DFT results

[r2SCAN] Pd₈In (No. 139): stiffness coefficient c11 = 257 GPa, stiffness coefficient c12 = 109 GPa, stiffness coefficient c13 = 160 GPa, stiffness coefficient c33 = 210 GPa, stiffness coefficient c44 = 76.3 GPa, stiffness coefficient c66 = 25.2 GPa
[r2SCAN] pyrochlore Bi₂Zr₂O₇: stiffness coefficient c11 = 274 GPa, stiffness coefficient c12 = 112 GPa, stiffness coefficient c44 = 73.7 GPa
[r2SCAN] Ca2LaYS4 (P2/m): stiffness coefficient c44 = 61.7 GPa, stiffness coefficient c55 = 61.1 GPa, stiffness coefficient c66 = 48.4 GPa, stiffness coefficient c15 = -20.3 GPa, stiffness coefficient c25 = 20.9 GPa, stiffness coefficient c35 = 0.3 GPa
[r2SCAN] Sm2TiO5 (Pnma): stiffness coefficient c44 = 89.0 GPa, stiffness coefficient c55 = 58.1 GPa, stiffness coefficient c66 = 71.9 GPa
[r2SCAN+rVV10] ZrTaS4 (C2/m): stiffness coefficient c44 = 57.5 GPa, stiffness coefficient c55 = 37.5 GPa, stiffness coefficient c66 = 19.6 GPa, stiffness coefficient c15 = -10.1 GPa, stiffness coefficient c25 = -6.0 GPa, stiffness coefficient c35 = -41.8 GPa
[r2SCAN+rVV10] C₂₆H₁₆CuN₄O₄ (No. 2): stiffness coefficient c44 = 6.2 GPa, stiffness coefficient c55 = 15.6 GPa, stiffness coefficient c66 = 25.6 GPa, stiffness coefficient c14 = 2.9 GPa, stiffness coefficient c15 = 8.1 GPa, stiffness coefficient c16 = -12.9 GPa
[r2SCAN] Ca₂YCu₄Ge₄ (No. 71): stiffness coefficient c44 = 54.2 GPa, stiffness coefficient c55 = 53.6 GPa, stiffness coefficient c66 = 69.0 GPa
[r2SCAN+rVV10] C₁₀H₁₂N₂O₇ (No. 1): stiffness coefficient c11 = 39.1 GPa, stiffness coefficient c12 = 15.6 GPa, stiffness coefficient c13 = 27.8 GPa, stiffness coefficient c22 = 45.4 GPa, stiffness coefficient c23 = 12.0 GPa, stiffness coefficient c33 = 37.8 GPa
[r2SCAN+rVV10] CuH₂C₁₀O₄F₁₂ (No. 2): stiffness coefficient c24 = -0.5 GPa, stiffness coefficient c25 = -0.7 GPa, stiffness coefficient c26 = -2.3 GPa, stiffness coefficient c34 = -1.8 GPa, stiffness coefficient c35 = 4.2 GPa, stiffness coefficient c36 = 1.1 GPa
[r2SCAN] MgZn4 (Cmcm): stiffness coefficient c44 = 17.2 GPa, stiffness coefficient c55 = 18.7 GPa, stiffness coefficient c66 = 35.0 GPa
[r2SCAN] alpha-GaO(OH) (Pnma): stiffness coefficient c44 = 65.2 GPa, stiffness coefficient c55 = 83.2 GPa, stiffness coefficient c66 = 90.1 GPa
[r2SCAN] ScHf2TaC4 (P2/m): stiffness coefficient c11 = 508 GPa, stiffness coefficient c12 = 117 GPa, stiffness coefficient c13 = 123 GPa, stiffness coefficient c22 = 501 GPa, stiffness coefficient c23 = 123 GPa, stiffness coefficient c33 = 491 GPa
[r2SCAN] Mn3Ga4 (C2/m): stiffness coefficient c46 = 10.9 GPa
[r2SCAN] BaCa₂V₂O₈ (No. 148): stiffness coefficient c11 = 139 GPa, stiffness coefficient c12 = 71.9 GPa, stiffness coefficient c13 = 57.1 GPa, stiffness coefficient c33 = 147 GPa, stiffness coefficient c44 = 52.8 GPa, stiffness coefficient c14 = -15.3 GPa
[r2SCAN+U] Bi₂FeTiO₆ (No. 1): stiffness coefficient c44 = 33.4 GPa, stiffness coefficient c55 = 41.4 GPa, stiffness coefficient c66 = 35.5 GPa, stiffness coefficient c14 = -8.3 GPa, stiffness coefficient c15 = -9.4 GPa, stiffness coefficient c16 = 0.9 GPa
[r2SCAN] La₄CS₃ (No. 13): stiffness coefficient c46 = 20.0 GPa
[r2SCAN] MgCo₆AsP₃ (No. 187): stiffness coefficient c11 = 343 GPa, stiffness coefficient c12 = 125 GPa, stiffness coefficient c13 = 137 GPa, stiffness coefficient c33 = 286 GPa, stiffness coefficient c44 = 80.4 GPa
[r2SCAN] CaLaMgNbO₆ (No. 8): stiffness coefficient c11 = 254 GPa, stiffness coefficient c12 = 85.0 GPa, stiffness coefficient c13 = 105 GPa, stiffness coefficient c22 = 267 GPa, stiffness coefficient c23 = 91.3 GPa, stiffness coefficient c33 = 290 GPa
[r2SCAN+rVV10] SiSeS (Cmmm): stiffness coefficient c44 = 4.0 GPa, stiffness coefficient c55 = 6.4 GPa, stiffness coefficient c66 = 12.6 GPa
[r2SCAN] La₃Ni₄Zn₂ (No. 12): stiffness coefficient c44 = 32.7 GPa, stiffness coefficient c55 = 22.1 GPa, stiffness coefficient c66 = 18.0 GPa, stiffness coefficient c15 = -7.8 GPa, stiffness coefficient c25 = -5.3 GPa, stiffness coefficient c35 = 7.1 GPa
[r2SCAN] La₈YMg₂ (No. 12): stiffness coefficient c11 = 52.3 GPa, stiffness coefficient c12 = 20.9 GPa, stiffness coefficient c13 = 7.8 GPa, stiffness coefficient c22 = 47.5 GPa, stiffness coefficient c23 = 11.9 GPa, stiffness coefficient c33 = 59.4 GPa
[r2SCAN+U] MnInCr₂O₆ (No. 1): stiffness coefficient c24 = -0.1 GPa, stiffness coefficient c25 = 5.2 GPa, stiffness coefficient c26 = -5.5 GPa, stiffness coefficient c34 = -14.8 GPa, stiffness coefficient c35 = 6.7 GPa, stiffness coefficient c36 = 1.7 GPa
[r2SCAN] CaTi₄O₉ (No. 85): stiffness coefficient c11 = 190 GPa, stiffness coefficient c12 = 4.7 GPa, stiffness coefficient c13 = 8.3 GPa, stiffness coefficient c33 = 39.8 GPa, stiffness coefficient c44 = 28.7 GPa, stiffness coefficient c66 = 79.2 GPa
[r2SCAN] Dy₂ZrS₅ (No. 62): stiffness coefficient c11 = 133 GPa, stiffness coefficient c12 = 69.6 GPa, stiffness coefficient c13 = 56.8 GPa, stiffness coefficient c22 = 175 GPa, stiffness coefficient c23 = 59.4 GPa, stiffness coefficient c33 = 155 GPa